## dissociation of adsorbed CH3N(CH2)CH2 into CH3N(CH)CH2* and H* on Al-terminated RuAl(100)
RPBE//rev-vdW-DF2 results
remark: not checked against measurements
surface reaction energy ΔE, each adsorbate in its own cell: 0.77 eV

## an O vacancy in amorphous Ga-Zn oxide (Ga:Zn = 1:2), mean over samples
r2SCAN + transition-state theory results
remark: a learned potential made the glass; not checked against measurements
log₁₀(D / cm² s⁻¹) at 100 °C for EF = E_CBM, including trapping at q = 0: -21.4
log₁₀(D / cm² s⁻¹) at 200 °C for EF = E_CBM, including trapping at q = 0: -17.0
log₁₀(D / cm² s⁻¹) at 300 °C for EF = E_CBM, including trapping at q = 0: -14.2
log₁₀(D / cm² s⁻¹) at 400 °C for EF = E_CBM, including trapping at q = 0: -12.2

## quartz-type GeO2, molybdenum interstitial defect
DD-RSH-CAM results
remark: a lower state may be missing; this method missed its lab check on levels
zero-phonon line (ZPL) for electron capture at q = +4: 4.42 eV
relaxation energy E_rel (electron capture, initial charge +4): 1.00 eV
luminescence band maximum for radiative capture of an electron by the defect with charge +4: 3.42 eV
full width at half maximum of the emission band at 300 K for electron capture at charge +4: 0.69 eV

## HexSH adsorbed on β-Si3N4(0001) with 6.0 NH2 and 6.0 NH per nm², not dissociated, surface concentration 0.67E14 cm-2
r2SCAN+rVV10 results
remark: not checked against measurements
adsorption energy E_ads (negative = exothermic): -0.64 eV

## a stack of monoclinic HfO2(001) between TaC(001) electrodes
HSE06 results
remark: one small model of the interface
excess Bader electrons on the electrode per unit interface area: -0.99 per nm²

## H/Si(001)-(2×1) (fully covered apart from the reacting sites), band of the symmetric Si-H stretch of SiH3 bonded to Ge (one mode per cell) at the reacting site after the step Si2H6(g) → SiH3* + SiH3* (at the two atoms of one dimer (bare Si and bare Ge)), lateral cell size 2.4 nm²
r2SCAN+rVV10 results
remark: the product may have lower forms
mean length of the bonds involved in the stretch: 1.484 angstrom
Cartesian force constant of the bonded pair projected onto the bond axis: 16.7 eV/Å²

## missing In atom with 3 H atoms added, near the boundary of amorphous Al2O3 on amorphous In3GaZn2O8, 2.3 Å into the a-In3GaZn2O8 from interface 1
HSE06 results
remark: one site in one model
total spin moment in charge state +2: 0.00 μB

## hexagonal GaN (space group #186), wurtzite, uniaxial tension along [0001], all other stress components relaxed
r2SCAN results
length of the most stretched Ga–N bond at 12.5% tensile strain: 2.187 angstrom
length of the most stretched Ga–N bond at 13.4% tensile strain: 2.218 angstrom
length of the most stretched Ga–N bond at 15% tensile strain: 2.292 angstrom
length of the most stretched Ga–N bond at 17.5% tensile strain: 2.449 angstrom

## bare Ru(0001), reaction HfCl4 → HfCl3* + Cl* at a full inhibitor layer of CF3COOH (bound by CF3COOH → C2O2F3* + ½ H2; 6.3 per nm²), less one molecule per cell,, 1.57 nm² cell, gas at 10 Pa
transition-state theory on r2SCAN+rVV10 results
remark: not checked against measurements; from a constrained structure, not a true saddle; includes a rearrangement of the surface; the inhibitors move aside, over an unknown barrier; the top may be a constrained point on the way into the layer; with estimated vibrations
log10(r_net / s⁻¹) per site at 150 °C, competing reactions neglected: -3.8
log10(r_net / s⁻¹) per site at 250 °C, competing reactions neglected: -3.0
log10(r_net / s⁻¹) per site at 350 °C, competing reactions neglected: -2.5

## reaction Mo(PhMe)2(g) + 7 HCHO(g) → Mo(s) + 7 C2H2(g) + 7 CO(g) + 8 H2(g)
ωB97M(2) with measured sublimation enthalpies results
remark: the same calculation in ωB97M-V missed its lab check
enthalpy change of the reaction at 298 K: 14.88 eV

## Y-doped wurtzite Al0.75Sc0.25N with Y on 16.7% of cation sites, (0001) film, -2% epitaxial strain, one Al28Sc12Y8N48 SQS supercell
r2SCAN+rVV10 results
remark: not checked against measurements
√(C33^D/ρ): 8.27 km s⁻¹

## the reaction Sc(Me-amd)3* → Sc(Me-amd)2* + Me-amd* on Al/Sc-terminated Al3Sc(111), Me-amd: N,N'-dimethylacetamidinate
optB88-vdW//rev-vdW-DF2 results
remark: this method puts whole depositions too far uphill
surface reaction energy ΔE, each adsorbate in its own cell: -0.28 eV

## Ir(111), with a quarter layer of O in fcc hollows (2×2), surface Ir atom (bonded to 9 Ir, and to C of the adsorbate; 1.1 Å below the adsorbate-free surface's top heavy atom) beside intact adsorbed CF, coverage 0.98 per nm²
RPBE ΔSCF on r2SCAN+rVV10 geometries results
remark: its lab check passed, but had no case like this; at best metastable, as a reacted form is lower; a bond of the surface opens
iridium 4f7/2 electron binding energy below the Fermi level after calibration against a single experimental peak: 60.60 eV
Ir 4f7/2 binding energy shift relative to the substrate peak: -0.20 eV

## TiSi (space group Pnma), free-standing 0.5 nm thick (001) film, 8 atomic layers, both faces Si/Ti-terminated and cut 1.13 Å above the next Si/Ti layer
RPBE on rescaled r2SCAN geometries results
density of states at the Fermi level: 0.737 states/(eV atom)

## Ga-O bond breaking by H2SO4(aq) in Ga2O3 modeled as a Ga(OH)2(H2O)-OGa(OH)2(H2O) cluster, 3 additional explicit water molecules, 1 M preassociated etchant, incoming ligand binds to the metal first
ωB97M-V/C-PCM//B3LYP-D4 results
remark: this method missed its lab check; the change with temperature is unreliable; the metal has fewer neighbors than in many solids, so may react far more easily than its film; the metal may hold too few waters; ωB97M-V's barriers on metals are below measured ones; forms with a further bridge, which can be much lower, were left out
log10 of the Eyring rate constant per bond (s⁻¹) at 80 °C and 1 M preassociated etchant: 2.8
log10 of the Eyring rate constant per bond (s⁻¹) at 160 °C and 1 M preassociated etchant: 4.6

## Rh substituting for Ti in amorphous TiB2, site average
PBEsol on r2SCAN geometries results
remark: not checked against measurements; a learned potential made the glass; some hops differ from the host atom's; sites were chosen for an easy hop of the host's atom
dopant–vacancy pair binding energy, adjacent Ti vacancy, positive if attractive: 0.02 eV
activation energy offset from titanium self-diffusion by vacancy hopping (migration energy difference minus vacancy binding energy): -0.41 eV

## CO adlayer on the Rh(111) surface, simulation cell of 1.01 nm² in the surface plane
r2SCAN+rVV10//rev-vdW-DF2 results
remark: lies above a mixture of thinner and denser layers in rev-vdW-DF2; the slab's lower magnetic state isn't used
adsorption energy per adsorbate averaged over the adlayer, 13.9 per square nanometre, negative if bound: -1.80 eV

## α-cristobalite SiO2(101) with 4.9 single silanols per nm², etch step (*O)2SiF2 + H(g) → (*O)SiHF2 + *O• (H• breaking the Si-O back bond, from the Si side; once the site has reacted with 1 HF), 1.63 nm² cell
transition-state theory on HSE06-D3(BJ)//r2SCAN+rVV10 with a CCSD(T) cluster correction results
remark: this method missed its lab check on barriers; semilocal DFT tends to lower or remove radicals' barriers
log10 of the reaction rate per free site (s⁻¹) from the gas at 1 Torr and 25 °C: -45.5
log10 of the reaction rate per free site (s⁻¹) from the gas at 1 Torr and 250 °C: -23.7
log10 of the reaction rate per free site (s⁻¹) from the gas at 1 Torr and 600 °C: -12.2

## native cobalt oxide, modelled as wurtzite CoO(0001) with 5.7 bridging OH/nm², reaction Hacac → acac* + H* (by O-H scission; Hacac = acetylacetone (enol)), lateral cell area: 1.40 nm²
rev-vdW-DF2//r2SCAN+rVV10 results
remark: r2SCAN+rVV10 missed its lab check on barriers; a higher saddle may lie on the way; the saddle may be that of another motion; this method nearly closes the oxide's gap
saddle-point energy relative to the isolated reactants: -1.18 eV
maximum activation energy from any minimum along the reaction path: 0.01 eV

## Si30C10O55H30 supercell representing OSG (SiCOH) with 1 terminal methyl per 3 Si, reaction Si-CH3 + H2 → Si-H + CH4 of one molecule with one Si-CH3 bond, one bond selected for low ETS, r = 1.83 Å, θ(Si–C–X) = 107°/112°/113°, nearest neighbors of attacked Si: 3 O and 1 C, of leaving C: 3 H and 1 Si
PBE0-D3(BJ) on r2SCAN+rVV10 geometries results
remark: the same calculation in r2SCAN+rVV10 missed its lab check on reaction energies; the glass is a bond-switching model
energy change on reaction (starting from the free gas and the empty glass, by-product lost to the gas phase, negative if energetically favoured): -0.10 eV

## bare (111)-oriented copper surface, surface Cu atom (bonded to 9 Cu, and to Al of the adsorbate; 0.1 Å below the adsorbate-free surface's top heavy atom) beside intact adsorbed AlCl3, surface concentration Γ = 1.14 nm⁻²
RPBE ΔSCF on r2SCAN+rVV10 geometries results
remark: its lab check passed, but had no case like this
copper 2p3/2 electron binding energy below the Fermi level after calibration against a single experimental peak: 932.96 eV
Cu 2p3/2 binding energy shift relative to the substrate peak: 0.15 eV

## gas-phase dissociative ionization e⁻ + SnMeF2 → SnF2 + CH3⁺ + 2 e⁻
ωB97M-V//ωB97X-D3(BJ) results
remark: not checked against measurements
thermochemical threshold at 0 K: 10.49 eV

## an O vacancy near the interface of monoclinic HfO2(001) on amorphous SiO2, 0.7 Å into the monoclinic HfO2 from interface 1, total charge +1, reaction: H in the O vacancy → the vacancy + H on a nearby anion
HSE06 + transition-state theory with a kT/h prefactor results
remark: one path at one site in one model; not checked against measurements
base-10 logarithm of the zero-point-corrected forward rate in s⁻¹ at 125 °C: -31.6
base-10 logarithm of the zero-point-corrected forward rate in s⁻¹ at 400 °C: -13.2

## an O vacancy in amorphous In-Ga-Zn oxide (In:Ga:Zn = 2:1:3), 162-atom sample no. 5
HSE06 (relaxed in HSE06) + transition-state theory with r2SCAN prefactors results
remark: a learned potential made the glass; not checked against measurements
base-10 logarithm of the defect diffusivity in cm²/s at 100 °C in the +2 charge state: -21.3
base-10 logarithm of the defect diffusivity in cm²/s at 200 °C in the +2 charge state: -17.3
base-10 logarithm of the defect diffusivity in cm²/s at 300 °C in the +2 charge state: -14.6
base-10 logarithm of the defect diffusivity in cm²/s at 400 °C in the +2 charge state: -12.7

## gaseous 3-hexyne, C atom (bonded to 2 H and 2 C; one of 2 alike), isolated molecule
HSE06 ΔSCF on r2SCAN+rVV10 geometries results
C 1s ionization potential (IP, relative to vacuum, aligned to one experimental line): 291.30 eV
C 1s BE shift from C with 4 bonded H neighbors in CH4 vapor: 0.46 eV

## a-InGaZnO (In:Ga:Zn = 1:3:2), In atom (with a share of the trapped electrons; neighbours O at 2.21, 2.28 and 2.37 Å; nearest metal Zn at 3.04 Å; 4.13 Å from the defect) at interstitial H (charge -1; as a hydroxyl; nearest metals Ga at 2.4 Å, Zn at 2.6 Å, In at 3.0 Å, Ga at 3.1 Å and Zn at 3.3 Å)
LAK on r2SCAN geometries results
remark: such values missed their lab check, which had only other elements; a learned potential made the glass; metals trap two of the electrons, and in HSE06 such forms are almost never as stable as charge +1; includes a lasting rearrangement of the glass
C_Q(¹¹⁵In): -310 MHz
asymmetry ηQ of the quadrupole coupling tensor: 0.60

## CuAu-ordered Ga0.5Al0.5As, zinc interstitial defect, alloy with ordered site occupancies
r2SCAN results
QTAIM charge of the Zn atom with the defect in the +2 charge state: 0.62 e
QTAIM charge of the Zn atom with the defect in the +1 charge state: 0.36 e
QTAIM charge of the Zn atom with the defect in the 0 charge state: -0.08 e

## Mo native oxide, modeled as a-MoO3 with 4.1 OH/nm², inhibitor layer of ethanol (bound by EtOH + OH* → C2H5O* + H2O), lateral cell area: 1.46 nm²
HSE06-D3(BJ)//r2SCAN+rVV10 results
remark: r2SCAN+rVV10 missed its lab check on layers' densities and losses; one patch of a glass that a learned potential made
differential reaction energy per molecule between coverages of 0 and 0.7 nm⁻²: -0.39 eV
differential reaction energy per molecule between coverages of 0.7 and 1.4 nm⁻²: -0.19 eV
differential reaction energy per molecule between coverages of 1.4 and 2 nm⁻²: -0.05 eV
differential reaction energy per molecule between coverages of 2 and 2.7 nm⁻²: 0.14 eV
differential reaction energy per molecule between coverages of 2.7 and 3.4 nm⁻²: 0.10 eV
differential reaction energy per molecule between coverages of 3.4 and 4.1 nm⁻²: 0.64 eV

## MoO2(NH2)Br* dissociation to MoO2Br* + NH2* on β-Mo2N(001) (Mo/N termination)
harmonic transition-state theory on rev-vdW-DF2 results
remark: this method missed its lab check on barriers
log10 of the forward rate constant in s⁻¹ at 200 °C: 3.7
log10 of the forward rate constant in s⁻¹ at 300 °C: 5.4
log10 of the forward rate constant in s⁻¹ at 400 °C: 6.6
log10 of the backward rate constant in site⁻¹ s⁻¹ at 300 °C and unit coverages: 11.6

## O vacancy in a-In2O3, N = 180 atoms, sample 6
DD-PBE0 results
remark: a learned potential made the glass; not checked against measurements; corrected for the glass's own relaxation
(+2/0) charge transition level below the conduction band minimum, between the most stable site of each charge state: -0.32 eV

## the aqueous reaction CH3COOH + Ge(OH)3(OSiH3) → Ge(OH)3(OC(O)(CH3)) + SiH3(OH), undissociated molecules at 1 mol/L in pure water, no explicit solvent
ωB97M-V/C-PCM//B3LYP-D4 results
remark: checked against only a few measurements
Gibbs free energy of reaction at 25 °C: 11.6 kJ mol⁻¹

## gas-phase dissociation Mo(NtBu)F2 → MoF2 + NtBu
B2GP-PLYP-D3(BJ)//ωB97X-D3(BJ) results
remark: not checked against measurements
BDE at 0 K: 5.17 eV